HISS run on tetragonal Nb2ScSi2 in P4/mbm, (100) surface plane, 17.1 Å film finished: workfunction = 3.84 eV
PBEsol run on Mg6Pt2Ag in P-3m1, (10-10) surface, 4.0 Å film finished: workfunction = 3.16 eV
HSE06 run on monoclinic C2OTi4 in C2/m, (001) surface plane, 9.2 Å film finished: workfunction = 4.54 eV
HISS run on hexagonal Co5Cu in P-6m2, (11-20) surface plane, 4.9 Å film (remark: doubtful: the run may have ended in a false, metastable or unconverged electronic or spin state) finished: workfunction = 4.28 eV
r2SCAN run on YZrZn2 in P4/mmm, (110) surface, 4.8 Å film finished: workfunction = 3.69 eV
optB86b-vdW run on ordered W0.5Mo0.5, (111)-cut slab, about 7 Å thick, with Nb for the outermost W finished: workfunction = 3.78 eV
HSE06 run on Mg3Ga2Al in Ibam, (010) surface, 14.2 Å film (remark: doubtful) finished: workfunction = 3.56 eV
r2SCAN run on Sc2Pd3Al in P-3m1, (10-10) surface, 3.9 Å film finished: workfunction = 3.67 eV